compound; symmetry; system; method; remark; result
orthorhombic Ga3NP2; Imm2, No. 44; biaxial ε∥ = +1.6%, (001) plane; GGA-PBEsol; -; "energy relative to the unstrained cell 4.034 meV/atom; mean in-plane stress, positive in tension 2.400 GPa"
hexagonal Mn3Si (trimanganese silicide); P63/mmc, No. 194; -; r²SCAN; "not the ground state; doubtful"; "elastic constant C44 82.89 GPa; Poisson's ratio (Hill average) 0.254; longitudinal speed of sound in a polycrystal 6.185 km/s; transverse speed of sound in a polycrystal 3.551 km/s; elastic Debye temperature 499.5 K"
monoclinic Ag2CdGeSe3Te; Cm, No. 8; biaxially strained by +1.6% in the (010) plane, cell otherwise fixed; GGA-PBEsol; without LO-TO splitting; highest zone-center phonon 244 cm-1
rhombohedral Sn3AsO4F3; R3, No. 146; -; SevenNet-0 (machine-learned potential); -; volume 19.8 Å³/atom
rhombohedral MgHg3SeTe3; R3m, No. 160; biaxial ε∥ = +0.8%, (0001) plane; SOGGA; -; lowest optical phonon at the zone centre (negative if imaginary) 15.51 cm⁻¹
rhombohedral Y2ZrN2; R-3m, No. 166; -; HSE06+D3(BJ); -; density of states within about 0.2 eV of the Fermi level 0.283 states/eV per atom
RbSbO2; C2/c; -; GGA-PBEsol; -; elastic Debye temperature 207.9 K
monoclinic AlGaS2Se; Cm, No. 8; -; SevenNet-0+D3(BJ) (machine-learned potential); -; highest zone-centre vibration of the computed cell 396.1 cm⁻¹
NbPd6Ga; P4/mmm; -; GGA-PBEsol; without LO-TO splitting; highest zone-center phonon 227 cm-1
monoclinic Fr2Li3Br5; C2/m, No. 12; -; GGA-PBEsol; -; static dielectric constant 9.0
tetragonal ordered Hg0.5Zn0.5Se; I-42d, No. 122; -; PET-OMAD-S (machine-learned potential); -; bulk modulus 56 GPa
orthorhombic La2Ti4Co3Ir; Amm2, No. 38; -; GGA-PBEsol; -; "density of states within about 0.4 eV of the Fermi level 0.879 states/eV per atom; shear modulus (Hill average) 30.30 GPa; Young's modulus (Hill average) 83.97 GPa; highest zone-centre vibration of the computed cell 318.3 cm⁻¹; energy of mixing from LaTi2Ir2 and LaTi2Co2 in the I4/mmm structure 0.586 meV/atom; Poisson's ratio (Hill average) 0.385"
monoclinic SnHg2TeSSe; P21, No. 4; at 2 GPa; DFT-LDA; -; computed band gap 0.00 eV
orthorhombic Ru3Ir; Pmm2, No. 25; -; MACE-MPA-0 (machine-learned potential); -; volume 14.0 Å³/atom
Ca3Mn2O5; Immm; -; r2SCAN+rVV10; -; magnetic moment 0.68 μB/atom
tetragonal TiWAl; I4mm, No. 107; -; SevenNet-l3i5 (machine-learned potential); doubtful: it relaxed to a cell whose proportions differ from the given one's by over 8%; lowest optical phonon at the zone centre (negative if imaginary) 163.0 cm⁻¹
tetragonal Cs2CaCdBi2; P-4m2, No. 115; -; N12; -; bulk modulus 13 GPa
monoclinic ordered SiS0.5Se1.5; C2, No. 5; -; PET-OMat-S (machine-learned potential); -; volume 26.7 Å³/atom
WNbSi2; P4mm; -; PET-OMAD-S (machine-learned potential); -; bulk modulus 194 GPa
tetragonal BeCdGe2P4; I-4, No. 82; in the unit cell of BeCdSi2P4; r²SCAN; -; "mean distance to the nearest neighbour 2.241 Å; mean distance from the Ge site to its 4 nearest neighbours 2.304 Å"
hexagonal VB2 (vanadium diboride); P63/mmc, No. 194; -; GGA-PBEsol; -; density of states within about 0.4 eV of the Fermi level 0.219 states/eV per atom
tetragonal CsP3; I4/mcm, No. 140; -; HSE; -; computed smallest direct gap 2.042 eV
tetragonal V2CuPd5; I4/mmm, No. 139; -; r2SCAN+SOC; -; formation energy -0.20 eV/atom
SnSeTe; P-3m1; +3% biaxial strain in the (0001) plane, other dimensions held; HSE; doubtful; density of states within about 0.2 eV of the Fermi level 0.452 states/eV per atom
tetragonal AuCu5In2; I4/mmm, No. 139; -; MACE-MPA-0 (machine-learned potential); without LO-TO splitting; highest zone-center phonon 202 cm-1
SrPb2SnTe4; P2/m; -; SevenNet-l3i5 (machine-learned potential); -; volume 35.7 Å³/atom
V6AlGa; Pm-3; on the lattice of V6AlSn; r²SCAN; -; "density of states within about 0.2 eV of the Fermi level 1.159 states/eV per atom; spin polarisation near the Fermi level -41.60 %; largest spin moment on one atom 0.493 μB"
cubic Hf2PdGa; Fm-3m, No. 225; -; GGA-PBEsol; -; "density of states within about 0.2 eV of the Fermi level 1.222 states/eV per atom; elastic constant C11 137.3 GPa; elastic constant C12 149.6 GPa; elastic constant C44 15.36 GPa; Drude plasma energy (mean over directions) 3.904 eV; resistivity times mean free path, ρλ (mean over directions) 8.985 10⁻¹⁶ Ω m²"
TaWGeSi3; P4mm; -; HSE; -; lowest optical phonon at the zone centre (negative if imaginary) 141.1 cm⁻¹
tetragonal Mg2Pt; I4/mcm, No. 140; in the unit cell of Mg2Ni; BEEF-vdW; -; computed band gap 0.00 eV
AuCd-type NbPt; -; sheared by +1.8% between the [010] and [001] axes; GGA-PBEsol; without LO-TO splitting; highest zone-center phonon 214 cm-1
hexagonal Ti6BAs2; P-62m, No. 189; -; OFR2; -; density of states within about 0.2 eV of the Fermi level 0.388 states/eV per atom